| formula | system | method | remark | result |
|---|---|---|---|---|
| sphalerite-type BeO with Mg occupying 8.33% of the cation sublattice | stress-free, one quasi-random Be44Mg4O48 cell | PBEsol | the same calculation in HSE06 missed its lab check | theoretical bandgap energy (counting any defect levels) 6.5 eV |
| 180° (110) wall between ferroelectric domains of Pca21 orthorhombic ZrO2 | a twin that exchanges a and b, by the operation (b,a,-c) | r2SCAN+rVV10 | not checked against measurements | theoretical bandgap energy (of a single domain, on the supercell's k-mesh) 4.4 eV; theoretical bandgap energy (with the walls, on the supercell's k-mesh) 4.3 eV; ΔE_VBM relative to a single domain 0.13 eV; ΔE_c relative to a single domain -0.05 eV |
| polar orthorhombic (Pca21) HfO2 with Y on 12.5% of the cation sites and compensating vacancies on 3.12% of the O sites | clamped to the polar phase's (001) plane at 0% biaxial strain, in its own lowest orientation, one quasi-random Hf28Y4O62 cell | r2SCAN | not checked against measurements | theoretical bandgap energy (counting any defect levels) 4.3 eV |
| GaN in the flat-layer P6_3/mmc-type hexagonal structure (planarity imposed), with Zn on 8.33% and Ti on 8.33% of cation sites | clamped to the wurtzite phase's (0001) plane at +2% biaxial strain, one quasi-random Ga40Zn4Ti4N48 cell | HSE06 on r2SCAN+rVV10 geometries | this method missed its lab check | theoretical bandgap energy (counting any defect levels) 2.8 eV |
| As-doped layered hexagonal Al0.67Sc0.33N, held flat, with As on 2.08% of anion sites | stress-free, one quasi-random Al32Sc16N47As cell | HSE06 on r2SCAN+rVV10 geometries | this method missed its lab check | theoretical bandgap energy (counting any defect levels) 2.2 eV |
| rock-salt MgO with 2 Ge for Mg and 2 Mg vacancies in 16 formula units | lowest arrangement found, stress-free, space group P4/mmm | LDA | not checked against measurements | theoretical bandgap energy 3.2 eV |
| bilayer of PtSSe (Se-Pt-S from the bottom) on H-MoTe2 in AbA BcA stacking | sites lettered from the bottom, anions in capitals, strained to a common lattice | LDA | not checked against measurements | theoretical bandgap energy 0.9 eV |
| holmium-doped ZrO2, monoclinic P21/c polymorph, 12.5% cation-site substitution, 3.12% of O sites vacant as compensation | stress-free, one quasi-random Zr28Ho4O62 cell | HSE06 | not checked against measurements; 4f levels left out | theoretical bandgap energy (counting any defect levels) 5.1 eV |
| (Sr, Ge)-codoped w-GaN with Sr on 12.5% and Ge on 12.5% of cation sites | stress-free, one quasi-random Ga36Sr6Ge6N48 cell, lowest unconstrained path found for polarization reversal in 48 formula units | HSE06 on r2SCAN+rVV10 geometries | - | theoretical bandgap energy (at the transition state) 1.8 eV |
| wurtzite Al0.75Sc0.25N with As on 8.33% of the anion sites | stress-free, one quasi-random Al36Sc12N44As4 cell, lowest unconstrained path found for polarization reversal in 48 formula units | HSE06 on r2SCAN+rVV10 geometries | - | theoretical bandgap energy (at the transition state) 2.4 eV |
| Pca2₁ Hf0.5Zr0.5O2 with Ca on 3.12% and W on 3.12% of the cation sites | stress-free, one quasi-random Hf15Zr15CaWO64 cell | HSE06 on r2SCAN+rVV10 geometries | not checked against measurements | theoretical bandgap energy (counting any defect levels) 3.9 eV |
| Mg+W co-substituted rocksalt AlN (cation-site fractions: 37.5% Mg, 12.5% W) | stress-free, one quasi-random Al24Mg18W6N48 cell | r2SCAN | the same calculation in HSE06 missed its lab check | theoretical bandgap energy (counting any defect levels) 1.1 eV |
| polar orthorhombic (Pca21) HfO2 with Ca on 6.25% of the cation sites and compensating vacancies on 3.12% of the O sites | (111) film at 0% biaxial strain, one quasi-random Hf30Ca2O62 cell, uniform polarization reversal through the tetragonal structure | HSE06 on r2SCAN+rVV10 geometries | the tetragonal structure is distorted | theoretical bandgap energy (at the transition state) 5.4 eV |
| antiparallel MgCl2/GaS heterobilayer with AbbA BaC stacking (MgCl2 on top) | sites lettered from the bottom, anions in capitals, strained to a common lattice | rev-vdW-DF2 with spin-orbit coupling | not checked against measurements | theoretical bandgap energy 2.4 eV |
| wurtzite GaN containing 4.17 at.% dysprosium relative to total cations | stress-free, one quasi-random Ga46Dy2N48 cell, uniform polarization reversal through the layered hexagonal structure | HSE06 on r2SCAN+rVV10 geometries | 4f levels left out | theoretical bandgap energy (at the transition state) 2.6 eV |
| polar orthorhombic (Pca21) ZrO2 with La on 6.25% of the cation sites and compensating vacancies on 1.56% of the O sites | (111) film at 0% biaxial strain, one quasi-random Zr30La2O63 cell, uniform polarization reversal with the polar and spacer layers swapping roles | HSE06 on r2SCAN+rVV10 geometries | - | theoretical bandgap energy (at the transition state) 5.1 eV |